We ran PBEsol on a freestanding sheet of MnSb₂F₁₂ (uniaxially strained in-plane by +0.75%, normal to a shortest lattice vector) and found that its valence band maximum below the vacuum level is 7.90 eV.
When rhombohedral LaYAl₂O₆ (R32) (-1% (101̄0) biaxial strain) is calculated with PBEsol, the lattice parameter c is 12.72 Å, the density ρ is 6.085 g/cm^3, the mean nearest-neighbor separation is 1.974 Å and the relative change in the (101̄0) interplanar spacing is 0.566 %.
When orthorhombic AlB₂N₃ (Fmm2) is calculated with rVV10, the electron effective mass m* is 0.65 m₀.
When trigonal Mg₃SeTe₂ (P3m1) (-1% (0001) biaxial strain) is calculated with LDA, the atomic volume is 30.2 Å3/atom.